Relaxed structures from a DFT study of C at the coincidence interface of Rh(111) with TiN(001)

They can include metastable forms and reference structures, such as a clean host or a free molecule. Learned potentials proposed many of the starting structures, and made any amorphous part.

A periodic cell (CN44Rh96Ti44), relaxed in r2SCAN with the first 38 atoms held:
185
Lattice="-2.6874 9.3093 0 -10.7495 0 0 0.4083 1.3822 21.9983" pbc="T T T"
N -6.881 10.196 18.382
Ti -6.222 1.343 18.542
N -8.317 1.757 18.542
N -1.761 2.547 18.546
Ti -3.831 2.932 18.534
N -5.904 3.469 18.491
Ti -7.936 3.831 18.547
N -10.029 4.297 18.529
N -3.457 5.067 18.523
Ti -5.543 5.539 18.524
N -7.606 6.022 18.494
N -11.761 6.814 18.474
N -5.158 7.612 18.507
Ti -7.256 8.15 18.543
N -9.307 8.539 18.509
Ti -4.852 9.744 18.547
Ti -10.439 2.173 18.62
Ti -1.404 4.754 18.635
Ti -9.648 6.369 18.592
Ti -3.11 7.27 18.577
Ti -11.348 8.917 18.623
N -2.752 9.334 18.558
Rh -2.211 2.111 20.636
Rh -3.568 4.478 20.612
Rh -7.611 6.613 20.608
Rh -4.902 6.829 20.635
Rh -8.946 8.991 20.632
Rh -7.676 2.021 20.659
Rh -6.253 4.283 20.658
Rh -3.489 9.085 20.696
Rh -4.891 2.052 20.825
Rh -9.053 4.38 20.77
Rh -6.227 9.084 20.819
Rh -2.175 6.724 20.885
Rh -10.283 2.064 21.022
Rh -0.878 4.394 21.004
Rh -10.323 6.718 20.964
Rh -11.631 9.037 21.001
Rh -6.68 4.532 0.895
Rh -8.039 6.857 0.933
Rh -8.04 2.215 0.951
Rh -5.336 2.228 0.953
Rh -2.679 2.231 1.02
Rh -9.358 4.553 1.034
Rh -4.01 4.583 0.956
Rh -5.332 6.903 0.967
Rh -9.395 9.185 0.952
Rh -6.681 9.219 0.982
Rh -4.01 9.202 1.05
Rh -10.69 2.224 1.149
Rh -1.297 4.545 1.146
Rh -10.692 6.896 1.11
Rh -2.652 6.871 1.093
Rh -12.031 9.217 1.133
Rh -5.35 3.771 3.127
Rh -6.688 6.091 3.134
Rh -6.678 1.446 3.169
Rh -4.019 1.444 3.164
Rh -1.323 1.443 3.224
Rh -8.006 3.769 3.171
Rh -2.681 3.771 3.209
Rh -9.347 6.106 3.219
Rh -4.021 6.1 3.183
Rh -8.03 8.425 3.167
Rh -5.362 8.428 3.176
Rh -2.648 8.428 3.233
Rh -9.335 1.45 3.264
Rh -10.686 3.777 3.263
Rh -12.044 6.104 3.254
Rh -10.681 8.435 3.263
Rh -10.703 0.671 5.391
Rh -5.361 0.659 5.397
Rh -2.668 0.663 5.354
Rh -9.341 2.996 5.439
Rh -6.698 2.982 5.403
Rh -4.025 2.992 5.356
Rh -1.302 2.997 5.372
Rh -10.693 5.348 5.434
Rh -8.02 5.32 5.37
Rh -5.364 5.329 5.351
Rh -2.651 5.32 5.354
Rh -6.703 7.65 5.365
Rh -3.996 7.646 5.351
Rh -12.039 7.667 5.422
Rh -8.006 0.67 5.468
Rh -9.37 7.651 5.467
Rh -2.653 2.218 7.492
Rh -1.32 4.548 7.528
Rh -3.997 4.559 7.484
Rh -5.325 6.899 7.5
Rh -2.648 6.863 7.514
Rh -6.687 9.211 7.546
Rh -3.994 9.19 7.507
Rh -10.718 2.212 7.551
Rh -5.348 2.206 7.572
Rh -9.417 4.526 7.621
Rh -6.649 4.511 7.568
Rh -8.026 6.941 7.626
Rh -12.064 9.209 7.605
Rh -7.993 2.187 7.713
Rh -10.74 6.92 7.689
Rh -9.355 9.199 7.793
C -8.055 5.333 8.814
Rh -3.943 1.444 9.704
Rh -1.298 1.418 9.731
Rh -5.235 3.739 9.747
Rh -2.645 3.757 9.703
Rh -3.985 6.074 9.676
Rh -5.324 8.41 9.688
Rh -9.439 1.437 9.787
Rh -10.821 3.717 9.779
Rh -12.122 6.058 9.766
Rh -2.689 8.402 9.757
Rh -6.557 6.06 9.917
Rh -10.803 8.46 10.035
Rh -6.64 1.426 10.094
Rh -8.038 3.741 10.13
Rh -9.445 6.123 10.12
Rh -7.927 8.419 10.051
Ti -1.741 2.624 11.988
Ti -3.442 5.08 11.966
Ti -4.144 0.844 12.091
Ti -5.883 3.424 12.092
Ti -10.093 4.261 12.107
Ti -11.814 6.855 12.12
Ti -5.105 7.598 12.067
Ti -2.751 9.444 12.059
N -6.277 1.331 12.204
Ti -8.385 1.729 12.164
N -7.985 3.84 12.237
Ti -7.608 5.982 12.21
N -9.686 6.374 12.227
N -7.259 8.089 12.188
Ti -9.338 8.524 12.176
N -11.391 8.918 12.192
N -10.434 2.181 12.335
N -3.812 2.999 12.319
N -1.391 4.702 12.344
N -5.51 5.531 12.289
N -3.089 7.231 12.307
N -4.793 9.779 12.295
Ti -6.27 1.333 14.302
N -8.349 1.736 14.29
Ti -10.436 2.173 14.344
N -1.746 2.583 14.323
Ti -3.8 3.002 14.289
N -5.898 3.43 14.277
Ti -7.985 3.849 14.322
N -10.062 4.28 14.302
Ti -1.391 4.715 14.313
N -3.452 5.118 14.32
Ti -5.517 5.536 14.306
N -7.612 5.97 14.283
Ti -9.705 6.378 14.32
N -11.768 6.819 14.285
Ti -3.092 7.242 14.308
N -5.164 7.659 14.276
Ti -7.24 8.094 14.3
N -9.326 8.511 14.273
Ti -11.413 8.925 14.329
N -2.722 9.355 14.296
Ti -4.781 9.772 14.296
N -6.873 10.199 14.252
N -6.269 1.326 16.42
Ti -8.348 1.734 16.415
N -3.819 3.004 16.44
Ti -5.897 3.449 16.396
N -7.977 3.86 16.439
Ti -10.056 4.276 16.449
N -5.526 5.543 16.439
Ti -7.616 6.003 16.389
N -9.686 6.402 16.444
Ti -11.762 6.82 16.436
Ti -5.159 7.636 16.405
N -7.242 8.091 16.422
Ti -9.323 8.527 16.388
Ti -2.724 9.355 16.441
N -4.795 9.768 16.444
Ti -6.87 10.188 16.365
N -10.42 2.159 16.488
Ti -1.742 2.582 16.453
N -1.377 4.69 16.484
Ti -3.445 5.105 16.451
N -3.088 7.231 16.463
N -11.399 8.938 16.459

A periodic cell (CN44Rh96Ti44), relaxed in r2SCAN with the first 38 atoms held:
185
Lattice="-2.6874 9.3093 0 -10.7495 0 0 0.4083 1.3822 21.9983" pbc="T T T"
N -6.881 10.196 18.382
Ti -6.222 1.343 18.542
N -8.317 1.757 18.542
N -1.761 2.547 18.546
Ti -3.831 2.932 18.534
N -5.904 3.469 18.491
Ti -7.936 3.831 18.547
N -10.029 4.297 18.529
N -3.457 5.067 18.523
Ti -5.543 5.539 18.524
N -7.606 6.022 18.494
N -11.761 6.814 18.474
N -5.158 7.612 18.507
Ti -7.256 8.15 18.543
N -9.307 8.539 18.509
Ti -4.852 9.744 18.547
Ti -10.439 2.173 18.62
Ti -1.404 4.754 18.635
Ti -9.648 6.369 18.592
Ti -3.11 7.27 18.577
Ti -11.348 8.917 18.623
N -2.752 9.334 18.558
Rh -2.211 2.111 20.636
Rh -3.568 4.478 20.612
Rh -7.611 6.613 20.608
Rh -4.902 6.829 20.635
Rh -8.946 8.991 20.632
Rh -7.676 2.021 20.659
Rh -6.253 4.283 20.658
Rh -3.489 9.085 20.696
Rh -4.891 2.052 20.825
Rh -9.053 4.38 20.77
Rh -6.227 9.084 20.819
Rh -2.175 6.724 20.885
Rh -10.283 2.064 21.022
Rh -0.878 4.394 21.004
Rh -10.323 6.718 20.964
Rh -11.631 9.037 21.001
Rh -6.694 4.53 0.895
Rh -8.052 6.854 0.934
Rh -9.408 9.182 0.949
Rh -8.054 2.212 0.95
Rh -5.35 2.226 0.955
Rh -2.693 2.229 1.016
Rh -9.373 4.551 1.039
Rh -4.023 4.582 0.95
Rh -5.346 6.9 0.969
Rh -6.695 9.215 0.983
Rh -4.024 9.198 1.048
Rh -1.311 4.545 1.144
Rh -10.704 6.891 1.113
Rh -2.666 6.87 1.093
Rh -12.043 9.215 1.138
Rh -10.704 2.223 1.151
Rh -5.371 3.767 3.124
Rh -6.711 6.089 3.137
Rh -6.699 1.44 3.164
Rh -4.039 1.44 3.163
Rh -1.344 1.439 3.223
Rh -8.026 3.771 3.17
Rh -2.702 3.769 3.204
Rh -9.364 6.104 3.23
Rh -4.043 6.099 3.182
Rh -8.054 8.419 3.17
Rh -5.383 8.424 3.176
Rh -2.67 8.421 3.235
Rh -9.355 1.444 3.265
Rh -10.709 3.777 3.263
Rh -12.06 6.102 3.257
Rh -10.702 8.428 3.265
Rh -4.049 2.987 5.349
Rh -5.389 5.321 5.342
Rh -10.722 0.662 5.394
Rh -5.391 0.659 5.39
Rh -2.693 0.656 5.355
Rh -9.374 2.999 5.407
Rh -6.718 2.989 5.395
Rh -1.334 3 5.369
Rh -10.726 5.331 5.446
Rh -8.045 5.319 5.416
Rh -2.684 5.318 5.354
Rh -4.028 7.638 5.352
Rh -12.064 7.654 5.426
Rh -6.737 7.651 5.363
Rh -8.038 0.658 5.468
Rh -9.386 7.646 5.485
Rh -10.808 2.192 7.538
Rh -2.694 2.215 7.498
Rh -4.04 4.552 7.485
Rh -1.379 4.558 7.528
Rh -5.388 6.885 7.489
Rh -2.695 6.857 7.519
Rh -6.732 9.201 7.528
Rh -4.026 9.181 7.511
Rh -5.376 2.208 7.567
Rh -6.688 4.548 7.577
Rh -9.383 4.637 7.638
Rh -12.091 9.161 7.603
Rh -7.977 2.184 7.652
Rh -10.744 6.898 7.709
Rh -8.051 6.877 7.687
Rh -9.38 9.183 7.786
C -9.411 3.017 8.773
Rh -4.003 1.441 9.685
Rh -2.712 3.749 9.703
Rh -5.332 3.756 9.725
Rh -4.061 6.074 9.69
Rh -5.373 8.398 9.678
Rh -1.391 1.399 9.769
Rh -6.67 6.063 9.769
Rh -1.434 6.068 9.759
Rh -2.75 8.39 9.765
Rh -9.47 1.35 9.88
Rh -10.89 3.782 9.879
Rh -10.839 8.438 10.043
Rh -7.959 8.37 10.018
Rh -6.636 1.38 10.109
Rh -8.066 3.76 10.129
Rh -9.461 6.145 10.126
Ti -1.721 2.641 12.019
Ti -3.429 5.09 11.963
Ti -5.104 7.579 12
Ti -4.12 0.837 12.083
Ti -5.862 3.418 12.123
Ti -7.591 5.97 12.131
Ti -11.8 6.84 12.099
Ti -2.74 9.448 12.105
N -6.263 1.328 12.207
Ti -8.359 1.747 12.163
N -7.955 3.858 12.234
Ti -10.063 4.274 12.171
N -9.672 6.371 12.222
N -7.241 8.08 12.177
Ti -9.328 8.527 12.174
N -11.374 8.911 12.188
N -3.795 3.001 12.31
N -1.379 4.713 12.345
N -5.5 5.524 12.308
N -3.076 7.231 12.309
N -4.779 9.782 12.281
N -10.415 2.184 12.353
N -6.862 10.197 14.247
Ti -6.255 1.321 14.301
N -8.334 1.737 14.292
N -1.734 2.586 14.319
Ti -3.791 3.004 14.292
N -5.885 3.428 14.278
Ti -7.965 3.858 14.332
N -10.049 4.284 14.308
Ti -1.381 4.724 14.323
N -3.443 5.12 14.322
Ti -5.508 5.546 14.299
N -7.6 5.971 14.275
Ti -9.683 6.388 14.313
N -11.758 6.82 14.285
Ti -3.089 7.243 14.301
N -5.154 7.659 14.273
Ti -7.226 8.082 14.292
N -9.314 8.509 14.269
Ti -11.401 8.919 14.325
N -2.713 9.355 14.295
Ti -4.777 9.767 14.297
Ti -10.427 2.172 14.353
N -6.263 1.326 16.419
Ti -8.342 1.733 16.418
N -3.814 3.004 16.439
Ti -5.894 3.45 16.391
N -7.97 3.861 16.442
Ti -10.047 4.279 16.443
N -5.523 5.545 16.441
Ti -7.607 6.004 16.398
N -9.68 6.403 16.441
Ti -11.758 6.822 16.44
Ti -5.156 7.638 16.41
N -7.235 8.09 16.419
Ti -9.316 8.526 16.385
Ti -2.719 9.353 16.437
N -4.792 9.767 16.442
Ti -6.862 10.187 16.362
N -10.413 2.159 16.491
Ti -1.739 2.582 16.45
N -1.373 4.692 16.485
Ti -3.439 5.107 16.452
N -3.083 7.23 16.462
N -11.393 8.938 16.457

A periodic cell (CN44Rh96Ti44), relaxed in r2SCAN with the first 38 atoms held:
185
Lattice="-2.6874 9.3093 0 -10.7495 0 0 0.4083 1.3822 21.9983" pbc="T T T"
N -6.881 10.196 18.382
Ti -6.222 1.343 18.542
N -8.317 1.757 18.542
N -1.761 2.547 18.546
Ti -3.831 2.932 18.534
N -5.904 3.469 18.491
Ti -7.936 3.831 18.547
N -10.029 4.297 18.529
N -3.457 5.067 18.523
Ti -5.543 5.539 18.524
N -7.606 6.022 18.494
N -11.761 6.814 18.474
N -5.158 7.612 18.507
Ti -7.256 8.15 18.543
N -9.307 8.539 18.509
Ti -4.852 9.744 18.547
Ti -10.439 2.173 18.62
Ti -1.404 4.754 18.635
Ti -9.648 6.369 18.592
Ti -3.11 7.27 18.577
Ti -11.348 8.917 18.623
N -2.752 9.334 18.558
Rh -2.211 2.111 20.636
Rh -3.568 4.478 20.612
Rh -7.611 6.613 20.608
Rh -4.902 6.829 20.635
Rh -8.946 8.991 20.632
Rh -7.676 2.021 20.659
Rh -6.253 4.283 20.658
Rh -3.489 9.085 20.696
Rh -4.891 2.052 20.825
Rh -9.053 4.38 20.77
Rh -6.227 9.084 20.819
Rh -2.175 6.724 20.885
Rh -10.283 2.064 21.022
Rh -0.878 4.394 21.004
Rh -10.323 6.718 20.964
Rh -11.631 9.037 21.001
Rh -6.714 4.532 0.895
Rh -8.072 6.857 0.935
Rh -9.431 9.185 0.942
Rh -8.074 2.215 0.95
Rh -5.37 2.227 0.957
Rh -2.709 2.233 1.015
Rh -9.39 4.552 1.041
Rh -4.04 4.583 0.954
Rh -5.364 6.901 0.976
Rh -6.712 9.216 0.984
Rh -4.04 9.204 1.046
Rh -1.328 4.546 1.148
Rh -10.728 6.894 1.117
Rh -2.683 6.872 1.095
Rh -12.066 9.218 1.146
Rh -10.725 2.226 1.154
Rh -5.398 3.774 3.126
Rh -6.738 6.09 3.137
Rh -6.732 1.449 3.161
Rh -4.063 1.45 3.163
Rh -1.369 1.445 3.229
Rh -8.058 3.772 3.177
Rh -2.726 3.774 3.213
Rh -9.395 6.098 3.227
Rh -4.07 6.101 3.189
Rh -8.082 8.424 3.158
Rh -5.409 8.428 3.18
Rh -2.702 8.427 3.24
Rh -9.389 1.457 3.275
Rh -10.734 3.779 3.276
Rh -12.093 6.101 3.263
Rh -10.739 8.438 3.265
Rh -5.424 5.321 5.348
Rh -5.426 0.659 5.355
Rh -2.727 0.661 5.356
Rh -0.013 0.674 5.408
Rh -6.759 2.987 5.392
Rh -4.082 2.992 5.359
Rh -1.363 2.996 5.386
Rh -8.1 5.323 5.416
Rh -2.711 5.321 5.371
Rh -6.775 7.648 5.363
Rh -4.057 7.642 5.362
Rh -12.095 7.671 5.426
Rh -9.443 7.663 5.432
Rh -8.07 0.678 5.479
Rh -9.412 3.006 5.468
Rh -10.76 5.339 5.462
Rh -5.433 2.219 7.542
Rh -2.735 2.213 7.507
Rh -6.777 4.535 7.535
Rh -4.082 4.55 7.497
Rh -5.434 6.889 7.494
Rh -2.727 6.867 7.522
Rh -6.789 9.215 7.51
Rh -4.075 9.186 7.513
Rh -10.795 2.224 7.569
Rh -1.393 4.543 7.55
Rh -8.128 6.892 7.591
Rh -12.134 9.207 7.623
Rh -8.074 2.233 7.729
Rh -9.423 4.57 7.724
Rh -10.785 6.896 7.698
Rh -9.441 9.199 7.738
Rh -4.083 1.453 9.675
Rh -2.739 3.743 9.743
Rh -5.44 3.753 9.728
Rh -6.822 6.072 9.712
Rh -4.088 6.103 9.727
Rh -5.458 8.45 9.685
Rh -9.538 1.419 9.794
Rh -1.416 1.427 9.754
Rh -10.894 3.736 9.761
Rh -1.496 6.058 9.763
Rh -2.812 8.405 9.762
Rh -8.06 8.381 9.915
Rh -6.738 1.414 10.044
Rh -10.897 8.454 10.038
Rh -8.192 3.73 10.095
Rh -9.537 6.101 10.072
C -5.468 5.372 10.962
Ti -1.696 2.606 12.04
Ti -5.047 7.74 11.991
Ti -4.105 0.819 12.072
Ti -8.368 1.751 12.117
Ti -10.061 4.245 12.115
Ti -3.265 5.085 12.057
Ti -7.674 6.033 12.135
Ti -11.743 6.849 12.092
Ti -2.692 9.434 12.087
N -6.246 1.309 12.191
Ti -5.828 3.268 12.179
N -7.94 3.855 12.208
N -9.658 6.375 12.206
N -7.214 8.072 12.195
Ti -9.314 8.558 12.155
N -11.361 8.919 12.183
N -10.394 2.18 12.328
N -3.773 2.994 12.309
N -1.334 4.701 12.349
N -5.484 5.502 12.304
N -3.043 7.233 12.324
N -4.749 9.768 12.293
Ti -6.257 1.307 14.327
N -8.324 1.734 14.283
N -1.715 2.575 14.317
Ti -3.769 2.986 14.303
N -5.872 3.41 14.278
Ti -7.962 3.86 14.295
N -10.03 4.278 14.3
Ti -1.348 4.713 14.348
N -3.417 5.11 14.308
Ti -5.496 5.534 14.319
N -7.594 5.972 14.264
Ti -9.677 6.385 14.326
N -11.737 6.821 14.287
Ti -3.066 7.245 14.302
N -5.14 7.657 14.277
Ti -7.214 8.079 14.295
N -9.303 8.506 14.265
Ti -11.387 8.921 14.331
N -2.693 9.354 14.298
Ti -4.755 9.765 14.321
N -6.848 10.189 14.251
Ti -10.401 2.164 14.351
N -6.258 1.323 16.428
Ti -8.335 1.736 16.419
Ti -1.73 2.576 16.447
N -3.807 3.001 16.439
Ti -5.887 3.443 16.378
N -7.964 3.86 16.431
Ti -10.039 4.272 16.445
Ti -3.429 5.105 16.441
N -5.517 5.543 16.427
Ti -7.602 6.002 16.388
N -9.672 6.401 16.443
Ti -11.749 6.816 16.441
Ti -5.148 7.637 16.408
N -7.228 8.086 16.422
Ti -9.311 8.529 16.384
Ti -2.707 9.352 16.44
N -4.783 9.763 16.449
Ti -6.858 10.181 16.362
N -10.405 2.158 16.488
N -1.362 4.689 16.489
N -3.076 7.228 16.462
N -11.386 8.938 16.458

A periodic cell (CN44Rh96Ti44), relaxed in r2SCAN with the first 38 atoms held:
185
Lattice="-2.6874 9.3093 0 -10.7495 0 0 0.4083 1.3822 21.9983" pbc="T T T"
N -6.881 10.196 18.382
Ti -6.222 1.343 18.542
N -8.317 1.757 18.542
N -1.761 2.547 18.546
Ti -3.831 2.932 18.534
N -5.904 3.469 18.491
Ti -7.936 3.831 18.547
N -10.029 4.297 18.529
N -3.457 5.067 18.523
Ti -5.543 5.539 18.524
N -7.606 6.022 18.494
N -11.761 6.814 18.474
N -5.158 7.612 18.507
Ti -7.256 8.15 18.543
N -9.307 8.539 18.509
Ti -4.852 9.744 18.547
Ti -10.439 2.173 18.62
Ti -1.404 4.754 18.635
Ti -9.648 6.369 18.592
Ti -3.11 7.27 18.577
Ti -11.348 8.917 18.623
N -2.752 9.334 18.558
Rh -2.211 2.111 20.636
Rh -3.568 4.478 20.612
Rh -7.611 6.613 20.608
Rh -4.902 6.829 20.635
Rh -8.946 8.991 20.632
Rh -7.676 2.021 20.659
Rh -6.253 4.283 20.658
Rh -3.489 9.085 20.696
Rh -4.891 2.052 20.825
Rh -9.053 4.38 20.77
Rh -6.227 9.084 20.819
Rh -2.175 6.724 20.885
Rh -10.283 2.064 21.022
Rh -0.878 4.394 21.004
Rh -10.323 6.718 20.964
Rh -11.631 9.037 21.001
Rh -6.659 4.54 0.897
Rh -8.016 6.864 0.943
Rh -8.019 2.223 0.954
Rh -5.314 2.237 0.953
Rh -2.659 2.237 1.023
Rh -9.335 4.561 1.034
Rh -3.991 4.589 0.957
Rh -5.312 6.91 0.971
Rh -9.372 9.193 0.957
Rh -6.66 9.226 0.981
Rh -10.671 2.231 1.146
Rh -1.276 4.551 1.146
Rh -10.667 6.901 1.104
Rh -2.633 6.874 1.096
Rh -12.007 9.226 1.129
Rh -3.992 9.206 1.055
Rh -5.32 3.781 3.132
Rh -6.66 6.102 3.145
Rh -6.646 1.456 3.172
Rh -3.989 1.452 3.167
Rh -1.291 1.452 3.226
Rh -7.973 3.786 3.179
Rh -2.648 3.779 3.208
Rh -9.309 6.113 3.228
Rh -3.994 6.11 3.184
Rh -7.999 8.433 3.18
Rh -5.334 8.437 3.182
Rh -2.617 8.434 3.232
Rh -9.301 1.463 3.26
Rh -10.651 3.786 3.262
Rh -12.005 6.11 3.252
Rh -10.648 8.444 3.253
Rh -2.616 5.332 5.349
Rh -10.659 0.679 5.381
Rh -5.319 0.677 5.411
Rh -2.632 0.675 5.364
Rh -9.293 3.022 5.43
Rh -6.642 3.008 5.408
Rh -3.986 3.007 5.357
Rh -1.264 3.012 5.366
Rh -7.976 5.34 5.434
Rh -5.323 5.339 5.359
Rh -10.644 5.351 5.441
Rh -11.99 7.662 5.401
Rh -6.668 7.666 5.381
Rh -3.962 7.655 5.354
Rh -7.958 0.683 5.452
Rh -9.316 7.665 5.478
Rh -10.659 2.236 7.506
Rh -2.596 2.241 7.5
Rh -1.256 4.548 7.528
Rh -3.95 4.575 7.491
Rh -5.299 6.909 7.506
Rh -2.594 6.867 7.499
Rh -3.937 9.218 7.514
Rh -5.294 2.224 7.587
Rh -6.632 4.553 7.617
Rh -12.01 9.216 7.561
Rh -6.645 9.222 7.56
Rh -7.932 2.255 7.662
Rh -9.29 4.578 7.668
Rh -10.655 6.909 7.669
Rh -7.975 6.884 7.683
Rh -9.302 9.209 7.758
Rh -9.265 1.426 9.72
Rh -3.87 1.474 9.722
Rh -10.677 3.8 9.735
Rh -5.214 3.785 9.739
Rh -2.604 3.793 9.695
Rh -3.948 6.108 9.69
Rh -5.249 8.43 9.704
Rh -2.598 8.392 9.698
Rh -1.248 1.432 9.757
Rh -12.055 6.078 9.752
Rh -6.566 6.098 9.781
Rh -10.722 8.45 9.97
Rh -7.873 8.395 10.026
Rh -6.551 1.428 10.065
Rh -7.922 3.799 10.087
Rh -9.35 6.135 10.062
C -10.572 2.219 10.954
Ti -3.476 5.108 11.96
Ti -5.17 7.569 12.045
Ti -2.795 9.277 12.013
Ti -4.193 0.821 12.079
Ti -8.295 1.684 12.126
Ti -1.915 2.645 12.087
Ti -5.884 3.442 12.127
Ti -10.111 4.403 12.142
Ti -7.601 5.957 12.119
Ti -11.835 6.859 12.11
N -6.288 1.319 12.194
N -8.008 3.84 12.205
N -9.699 6.375 12.198
N -7.272 8.073 12.171
Ti -9.345 8.475 12.172
N -11.412 8.915 12.197
N -10.463 2.18 12.306
N -3.851 3.006 12.321
N -1.42 4.7 12.344
N -5.539 5.513 12.306
N -3.118 7.233 12.318
N -4.825 9.757 12.315
Ti -6.283 1.318 14.311
N -8.36 1.729 14.271
Ti -10.449 2.17 14.347
N -1.771 2.584 14.306
Ti -3.833 2.997 14.329
N -5.917 3.424 14.279
Ti -8 3.842 14.297
N -10.077 4.285 14.289
Ti -1.41 4.724 14.321
N -3.471 5.119 14.325
Ti -5.539 5.54 14.318
N -7.625 5.965 14.271
Ti -9.7 6.381 14.336
N -11.78 6.818 14.287
Ti -3.115 7.236 14.331
N -5.184 7.649 14.28
Ti -7.251 8.079 14.306
N -9.338 8.501 14.268
Ti -11.428 8.925 14.323
N -2.737 9.346 14.295
Ti -4.798 9.754 14.286
N -6.894 10.188 14.255
N -6.277 1.322 16.421
Ti -8.357 1.731 16.406
Ti -1.752 2.576 16.436
N -3.829 3.002 16.447
Ti -5.911 3.448 16.391
N -7.986 3.857 16.431
Ti -10.06 4.279 16.432
N -5.537 5.542 16.444
Ti -7.623 5.995 16.397
N -9.691 6.398 16.447
Ti -11.769 6.821 16.434
Ti -5.169 7.637 16.41
N -7.25 8.086 16.422
Ti -9.33 8.52 16.381
Ti -2.729 9.349 16.441
N -4.802 9.765 16.444
Ti -6.88 10.185 16.367
N -10.427 2.156 16.468
N -1.384 4.688 16.483
Ti -3.451 5.104 16.452
N -3.095 7.23 16.47
N -11.408 8.938 16.458
